formula; system; theory; remark; energy of the heaped or upright form less the flat-lying form [eV]
a 5-atom Cu cluster on α-cristobalite SiO2(101) with 4.9 single silanols per nm²; unreacted with the surface; r2SCAN+rVV10; "this method missed its lab check; may include a change of the surface itself; the flat form isn't level"; 0.03
a 3-atom Pd cluster on monolayer MoS2; unreacted with the surface; r2SCAN+rVV10; this method missed its lab check; 1.46